We ran an independent-particle absorption spectrum (r2SCAN+rVV10, shifted to HSE06's gap) on TiBa4As4 (P-43n, cubic) (gap: HSE06, wavelength: 589, thickness: 500) and found that its calculated optical absorption edge minus bandgap is 0.02 eV, its 589 nm refractive index is 3.65 and its birefringence at 589 nm is 0.000. We ran HSE on Al2GeSe (I-42d, tetragonal) and found that its calculated E_g (direct) is 1.99 eV. When wurtz-stannite Ag2HgGeS4 (Pmn21) is calculated with r²SCAN, the total magnetic moment per atom is 0.00 μ_B/atom. We ran HSEsol on Bi11In20AlSe48 (F222) and found that its calculated E_g is 1.58 eV. When HoNaTe2 (R-3m, rhombohedral) is calculated with r2SCAN+rVV10, the G-modulus is 23 GPa and the Young's modulus E is 56 GPa. We ran r²SCAN on BiSm2O2 (I4/mmm, tetragonal) and found that its ΔE_f is -2.89 eV/atom. When VMn8Ca8Si7O32 (Cm, monoclinic) is calculated with HSE, the ρ is 3.49 g/cm³ and the E_hull (compound itself excluded from the hull) is 6 meV/atom. We ran RPBE on the (101) surface of ZrNiGe (Pnma) and found that its RPBE ΔE_ads(*H) is -0.84 eV. When the (0 1 0) surface of HfTe5 (Cmcm, orthorhombic) is calculated with r2SCAN+D4, the vacuum work function is 4.48 eV. When InSb2Te (P4/mmm, tetragonal) is calculated with r2SCAN+rVV10, the ρ is 6.91 g/cm³, the E_hull (compound itself excluded from the hull) is 74 meV/atom, the E_coh is 2.83 eV/atom and the N(E_F) is 0.48 per eV per atom. We ran r²SCAN on ZnMg7Sb8F40 (P1, triclinic) and found that its incompressibility is 48 GPa. We ran r²SCAN on Mn2Mo3O8 (P63mc) and found that its ρ is 5.90 g/cm³, its E_hull (compound itself excluded from the hull) is -54 meV/atom and its E_coh is 5.65 eV/atom. Measurements on it find a density of 5.85 g/cm³ (X-ray lattice constants).